compound & symmetry & case & experimental value & method & remark & result \\
\hline
In2GeMoS8 & I-4m2, no. 119 & - & - & GGA-PBEsol & - & E_f -0.23 eV atom⁻¹ \\
β-lead(II) oxide & Pbcm, no. 57 & - & band gap 2.67 eV (orthorhombic, 300 K, indirect) & HSE & - & calculated largest E_g near the Fermi energy 2.859 eV; calculated energy gap between occupied and unoccupied states 2.859 eV \\
Sc2ZrAs2Se2 & Pmmm, no. 47 & +4.5% biaxial strain in the (010) plane, {001} in the parent tetragonal cell & - & GGA-PBEsol & - & cell parameter a 5.285 Å; b-axis length 5.576 Å; lattice parameter c 5.607 Å \\
YAgTe2 & P-42_1m, no. 113 & (100) surface plane, film 6.9 angstroms in thickness & - & LDA & - & ionization potential 5.40 eV \\
BaMnAu2 & P4/mmm, no. 123 & (110) surface plane, film 9.7 angstroms in thickness & - & GGA-PBE & - & net spin moment 1.11 μB/atom \\
RbSrCO3F & P-6m2, no. 187 & (11-20) surface plane, film 13.2 angstroms in thickness & - & GGA-PBEsol & - & calculated electronic band gap 3.75 eV \\
NbSiC2 & P3m1 & neutral Nb vacancy (site 2 of 2), 32-atom cell, from the pure elements & - & GGA-PBEsol & - & formation enthalpy 4.16 eV \\
Ge4Si & C2/m & neutral Ge vacancy (site 1 of 4), 30-atom cell & - & GGA-PBE & doubtful & total spin magnetic moment of the cell 0.212 μ_B; largest on-site spin moment 0.019 μ_B \\
ordered MoSnS2.5Se1.5 & Cm, no. 8 & - & - & rev-vdW-DF2 & doubtful: the average over energy may be far from the value at the Fermi level itself, and can even change the other way & near-Fermi-level density of states (DOS, window half-width ≈ 0.4 eV) 0.492 states/eV per atom \\
low cristobalite (silica) & - & V(Si)^0 center, 24-atom supercell & - & GGA-PBE & - & total spin magnetic moment of the cell 4 μ_B \\
In4N3P & P-43m, no. 215 & P(i)^0 center, 32-atom simulation cell, with respect to the elemental phases & - & GGA-PBEsol & - & formation enthalpy 1.50 eV \\
InGaO3 & R-3, no. 148 & (0001) surface plane, film 4.8 angstroms in thickness & - & GGA-PBEsol & - & electron affinity 4.18 eV \\
211 MAX phase Ti2AlC & - & (10-10) surface plane, film 10.6 angstroms in thickness & - & GGA-PBEsol & - & near-Fermi-level density of states (DOS, window half-width ≈ 0.2 eV) 0.694 states/eV per atom \\
Co & - & (001) film, about 10 Å thick & - & r²SCAN & - & net spin moment 1.85 μB/atom \\
eta2-AlCu & - & Co(Cu) center (site 3 of 3), 1/15 substitution & - & GGA-PBE & doubtful: it includes the strain energy of another functional's geometry & energy of substitution -0.69 eV \\
AuCd-type MoPt & - & (001) surface plane, film 19.7 angstroms in thickness & - & GGA-PBE & - & near-Fermi-level density of states (DOS, window half-width ≈ 0.2 eV) 0.797 states/eV per atom \\
ordered Ga0.25Al0.75As0.5Sb0.5 & Pm, no. 6 & - & - & SevenNet-0 (machine-learned potential) & - & incompressibility 53 GPa \\
anatase-type tin dioxide & - & (001) surface plane, film 5.2 angstroms in thickness & - & GGA-PBE & - & mean nearest-neighbour distance 2.090 Å; height difference between the highest and lowest nuclei in the film 3.753 Å; closest atom–atom distance 2.080 Å \\
Sr3ZrHfSnO9 & Amm2, no. 38 & - & - & r²SCAN & - & CBM effective mass 0.89 mₑ \\
Ga4AlP5 & I-4m2 & (100) surface, 5.8 Å film & - & RPBE & - & electron affinity 4.71 eV \\
Ge2CO2 & I-4m2 & sheet, 1 layer & - & HSE06@PBE & - & electron affinity 5.43 eV \\
WRuO4 & Cmmm, no. 65 & N(O) center (next to 2 Ru and 1 W), 6.25% N-doped, -2% (010) epitaxial strain ({110} in tetragonal indexing) & - & GGA-PBE & - & cell parameter a 6.681 Å; b-axis length 6.961 Å; lattice parameter c 2.774 Å; doped-site bond distance d_avg, averaged over the 3 nearest neighbours 1.909 Å; per-atom volume change ΔV/V_0 -0.036 % \\
HfInC2 & P2/m, no. 10 & - & - & rev-vdW-DF2 & doubtful: it includes the strain energy of another functional's geometry & E_f 0.34 eV atom⁻¹ \\
LiMg4B3N6 & Im-3m & - & - & LDA & - & CBM effective mass 0.30 mₑ \\
SnCN2H5I2Br & Pm, no. 6 & - & - & PBEsol+D3 & doubtful: the cell and its end members may not have kept one structure & energy relative to the composition-weighted average of SnCN2H5I3 and SnCN2H5Br3 in their Amm2 forms -3.438 meV per atom \\
niobium nitride (NbN) & I4_1md, no. 109 & (110) surface plane, film 4.1 angstroms in thickness & bulk NbN (δ, cubic, Fm-3m): band gap 0 eV (a metal, no gap) & BLYP & - & calculated electronic band gap 0.00 eV \\
YSc2In2N5 & C2/m, no. 12 & (100) surface plane, film 9.5 angstroms in thickness & - & GGA-PBE & - & workfunction 5.02 eV \\
ZrGe2Si3N8 & Pm, no. 6 & V(N)^0 center (site 1 of 8), 42-atom supercell & - & GGA-PBEsol & - & mean outward displacement of first-shell atoms from the defect site -0.084 Å; largest displacement of a host atom 0.243 Å \\
TaNbAsP & Imm2 & (100) surface, 6.7 Å film & - & r²SCAN & - & near-Fermi-level density of states (DOS, window half-width ≈ 0.2 eV) 0.566 states/eV per atom \\
PrPt4In & F-43m, no. 216 & - & - & GGA-PBEsol & - & cell parameter a 7.572 Å \\
CrTiZrN3 & Imm2, no. 44 & (010) surface plane, film 6.6 angstroms in thickness & - & GGA-PBE & - & net spin moment 0.39 μB/atom \\
Cd2ZnTe3 & I-4m2, no. 119 & (100) surface plane, film 6.9 angstroms in thickness & - & PBE+D3 & - & ionization potential 5.21 eV \\